| Formula | Space group | Method | Result |
|---|---|---|---|
| ordered In1.5Ga0.5Te5 | Cm, No. 8 | PET-OMAD-S+D3(BJ) (machine-learned potential) | Hill shear modulus 15.74 GPa; modulus of elasticity (Hill average) 40.32 GPa; ω_max(Γ) of the simulation cell 226.2 1/cm; ΔE_mix vs. Cmc21 Ga2Te5 and Cmc21 In2Te5 3.140 meV/atom; Hill-averaged Poisson ratio 0.281 |
| MgCu2GeSe4 | I-42m, No. 121 | PET-OMat-S (machine-learned potential) | Hill shear modulus 23.29 GPa; modulus of elasticity (Hill average) 61.33 GPa; elastic stiffness c11 76.27 GPa; elastic stiffness c12 48.74 GPa; elastic stiffness c13 45.07 GPa; elastic stiffness c33 72.95 GPa |
| TiSi3C4 | Cm, No. 8 | PET-OMat-S+D3(BJ) (machine-learned potential) | Hill shear modulus 115.4 GPa; modulus of elasticity (Hill average) 290.3 GPa; Hill-averaged Poisson ratio 0.258; aggregate compressional wave velocity VP 10.17 km s⁻¹; transverse sound velocity vt of the polycrystalline aggregate 5.811 km s⁻¹; Debye temperature ΘD from the average sound velocity 866.0 K |
| Sr2Au2Bi | Cmmm, No. 65 | PET-OMat-S (machine-learned potential) | Hill shear modulus 18.67 GPa; modulus of elasticity (Hill average) 48.39 GPa; Hill-averaged Poisson ratio 0.296; aggregate compressional wave velocity VP 2.701 km s⁻¹; transverse sound velocity vt of the polycrystalline aggregate 1.454 km s⁻¹; Debye temperature ΘD from the average sound velocity 156.8 K |
| Li10CuAgO8 | C2/m, No. 12 | PBEsol | Hill shear modulus 43.21 GPa; modulus of elasticity (Hill average) 110.3 GPa; ω_max(Γ) of the simulation cell 654.6 1/cm; median photon energy hν for optical transitions 4.000 eV; ΔE_mix vs. C2/m Li5CuO4 and C2/m Li5AgO4 2.905 meV/atom; Hill-averaged Poisson ratio 0.277 |
| CaIrInGa2Al | Pmma, No. 51 | SevenNet-l3i5 (machine-learned potential) | Hill shear modulus 19.57 GPa; modulus of elasticity (Hill average) 53.91 GPa; Hill-averaged Poisson ratio 0.378; aggregate compressional wave velocity VP 3.721 km s⁻¹; transverse sound velocity vt of the polycrystalline aggregate 1.649 km s⁻¹; Debye temperature ΘD from the average sound velocity 205.0 K |
| SrCaCuSb | I-4m2 | r2SCAN | Hill shear modulus 21.36 GPa; modulus of elasticity (Hill average) 54.47 GPa; ΔE_mix vs. Fm-3m Sr2CuSb and Fm-3m Ca2CuSb 14.92 meV/atom; Hill-averaged Poisson ratio 0.275; aggregate compressional wave velocity VP 3.847 km s⁻¹; transverse sound velocity vt of the polycrystalline aggregate 2.142 km s⁻¹ |
| KBaMo6Te6 | P-6 | PET-OMat-S (machine-learned potential) | Hill shear modulus 19.64 GPa; modulus of elasticity (Hill average) 49.66 GPa; ω_max(Γ) of the simulation cell 261.4 1/cm; ΔE_mix vs. P63/m BaMo3Te3 and P63/m KMo3Te3 -8.073 meV/atom; Hill-averaged Poisson ratio 0.265; aggregate compressional wave velocity VP 3.045 km s⁻¹ |